Simulation summary

With transition-state theory on optB88-vdW//r2SCAN+rVV10, we obtain for H2 adsorbed on amorphous HfO2 at 6.7 OH·nm⁻² bearing the O-MoH(C5H5)2* species left when Cp2MoH2 reacts with O-H* and gives off H2 (1.19 nm² cell, gas at 10 Pa) (remark: not checked against measurements; one patch of a glass that a learned potential made; the reference surface relaxed to a lower form) a log10 of the equilibrium fractional coverage by the intact molecule, ignoring reactions (250 °C) of -7.6.
With transition-state theory on r2SCAN+rVV10, we obtain for Si(NCO)4 adsorbed on a full inhibitor layer of butanethiol (bound by BuSH → C4H9S* + ½ H2; 5.9 per nm²) on clean Mo(110) (1.54 nm² cell, gas at 10 Pa) (remark: not checked against measurements; with estimated vibrations) a log10 of the equilibrium fractional coverage by the intact molecule, ignoring reactions (250 °C) of -9.7.
Calculations on bis(N,N'-diisopropylacetamidinato)manganese adsorbed on amorphous Si3N4 with 4.3 NH2 and 4.3 NH per nm² (2.33 nm² cell, gas at 10 Pa) with transition-state theory on HSE06-D3(BJ)//r2SCAN+rVV10 (remark: not checked against measurements; one patch of a glass that a learned potential made; the adsorbed molecule has a nearly broken bond; the slab has a lower form) yield a log10 of the equilibrium fractional coverage by the intact molecule, ignoring reactions (250 °C) of -4.0.
With transition-state theory on rev-vdW-DF2//r2SCAN+rVV10, we obtain for RuO4 adsorbed on a full inhibitor layer of methanesulfonic acid (bound by MeSO3H → CH3SO3* + ½ H2; 5.6 per nm²) on clean (100) surface of TiN (1.78 nm² cell, gas at 10 Pa) (remark: not checked against measurements; its electronic state is in doubt; the adsorbed precursor is ionized, so this holds only at about one per cell; with estimated vibrations) a log10 of the equilibrium fractional coverage by the intact molecule, ignoring reactions (250 °C) of -6.5.
With transition-state theory on HSE06-D3(BJ)//r2SCAN+rVV10, we obtain for bis(ethylcyclopentadienyl)ruthenium adsorbed on a full inhibitor layer of (tert-butyl)(dimethylamino)dimethylsilane (bound by SiMe2(tBu)(NMe2) + H* → SiC6H15* + C2H7N; 2.1 per nm²) on OH-terminated amorphous SiO2 (4.1 OH nm⁻²) (1.45 nm² cell, gas at 10 Pa) (remark: not checked against measurements; one patch of a glass that a learned potential made; the slab has a lower form; with estimated vibrations) a log10 of the equilibrium fractional coverage by the intact molecule, ignoring reactions (250 °C) of -6.6.
With transition-state theory on optB88-vdW//r2SCAN+rVV10, we obtain for bis(ethylcyclopentadienyl)ruthenium adsorbed on a full inhibitor layer of (dimethylamino)trimethylsilane (bound by SiMe3(NMe2) → SiC5H14N* + ½ H2; 0.9 per nm²) on bare NiSi(010) slab cut from the Pnma cell with b as its shortest edge (1.13 nm² cell, gas at 10 Pa) (remark: not checked against measurements; the slab has a lower form; with estimated vibrations) a log10 of the equilibrium fractional coverage by the intact molecule, ignoring reactions (250 °C) of -1.4.
Calculations on triisobutylaluminium adsorbed on a full inhibitor layer of (dimethylamino)trimethylsilane (bound by SiMe3(NMe2) → SiC5H14N* + ½ H2; 1.9 per nm²), less one molecule per cell, on clean Ru(0001) (1.57 nm² cell, gas at 10 Pa) with transition-state theory on optB88-vdW//r2SCAN+rVV10 (remark: not checked against measurements; with estimated vibrations) yield a log10 of the equilibrium fractional coverage by the intact molecule, ignoring reactions (250 °C) of 0.0.
Calculations on H2O adsorbed on a full inhibitor layer of bis(dimethylamino)dimethylsilane (bound by SiMe2(NMe2)2 → SiC6H17N2* + ½ H2; 1.2 per nm²) on bare Pt(111) (1.67 nm² cell, gas at 10 Pa) with transition-state theory on optB88-vdW//r2SCAN+rVV10 (remark: r2SCAN+rVV10 missed its lab check on layers' densities and losses) yield a log10 of the equilibrium fractional coverage by the intact molecule, ignoring reactions (250 °C) of -5.4.
Calculations on tetrakis(dimethylamido)hafnium adsorbed on a full inhibitor layer of butanethiol (bound by BuSH → C4H9S* + ½ H2; 5.3 per nm²), less one molecule per cell, on W(110), with half a layer of O in threefold hollows (2×1) (1.70 nm² cell, gas at 10 Pa) with transition-state theory on r2SCAN+rVV10 (remark: not checked against measurements; the reference layer relaxed to a lower form; with estimated vibrations) yield a log10 of the equilibrium fractional coverage by the intact molecule, ignoring reactions (250 °C) of -9.7.
Calculations on MoO2Cl2 adsorbed on a full inhibitor layer of (dimethylamino)trimethylsilane (bound by SiMe3(NMe2) → SiC5H14N* + ½ H2; 2.0 per nm²) on bare Rh(111) (0.99 nm² cell, gas at 10 Pa) with transition-state theory on optB88-vdW//r2SCAN+rVV10 (remark: not checked against measurements; its electronic state is in doubt; r2SCAN+rVV10's magnetism here may be an artefact; with estimated vibrations) yield a log10 of the equilibrium fractional coverage by the intact molecule, ignoring reactions (400 °C) of -1.0.
Calculations on methoxo(methyl)bis(methylcyclopentadienyl)hafnium adsorbed on amorphous Si2N2O surface model with NH2, OH and NH groups at respective areal densities of 1.7, 3.4 and 3.4 nm⁻² (1.18 nm² cell, gas at 10 Pa) with transition-state theory on HSE06-D3(BJ)//r2SCAN+rVV10 (remark: not checked against measurements; one patch of a glass that a learned potential made; the slab has a lower form) yield a log10 of the equilibrium fractional coverage by the intact molecule, ignoring reactions (250 °C) of -3.5.
Calculations on H2O adsorbed on a full inhibitor layer of 3-hexyne (bound by hexyne + H* → C6H11*; 2.8 per nm²) on Co native oxide surface model: wurtzite CoO(0001), 5.7 OH/nm², all bridging (1.40 nm² cell, gas at 10 Pa) with transition-state theory on optB88-vdW//r2SCAN+rVV10 (remark: r2SCAN+rVV10 missed its lab check on layers' densities and losses; includes a rearrangement of the surface; this method nearly closes the oxide's gap) yield a log10 of the equilibrium fractional coverage by the intact molecule, ignoring reactions (250 °C) of -5.7.